Calculated properties

DFT (r2SCAN) run on glassy InGaZnO4, O atom (bonded to 1 In and 2 Ga at 1.89 to 2.08 Å), defect-free, quenched sample 2 (remark: such values missed their lab check; a learned potential made the glass) finished: C_Q(¹⁷O) = 5.17 MHz, quadrupolar asymmetry = 0.33